Calculated properties

* Mg2Mn3AlSe8 (space group R-3m), (11-20) plane strained biaxially by -1%: GGA-PBEsol ε⊥ (normal to the (11-20) plane) 1.010 %
* ordered Hf0.25Zr0.25Ti0.5O2 (space group Pm), ε_[001] = +1%, uniaxial: GGA-PBE cell length a 6.196 Å, lattice constant b 3.880 Å, lattice parameter c 9.475 Å, D_calc 3.599 g/cc, mean nearest-neighbor separation 1.898 Å, minimum first-shell distance around Hf 1.930 Å